Calculated properties

NaBiS2 in C2/c (no spin) was studied in GGA-PBE, where its density ρ equals 5.00 g/cm3 and its cohesion energy equals 3.17 eV per atom.
double perovskite WMgBa2O6 was studied in r²SCAN, where its density ρ equals 7.21 g/cm3 and its signed distance to the hull of all other phases (positive above) equals -54 meV per atom.
Experiment gives BiSeI (Pnma) a density of 7.16 g/cm³ (298 K, X-ray). orthorhombic BiSeI in Pnma was studied in vdW-DF3-opt2, where its density ρ equals 7.06 g/cm3 and its signed distance to the hull of all other phases (positive above) equals -13 meV per atom.
In experiments on Pt (Fm-3m), the density is 21.5 g/cm³ (cubic, 298 K) and the cohesive energy is 5.84 eV per atom (fcc). face-centered cubic Pt was studied in r²SCAN, where its density ρ equals 21.19 g/cm3, its signed distance to the hull of all other phases (positive above) equals 2 meV per atom and its cohesion energy equals 5.68 eV per atom.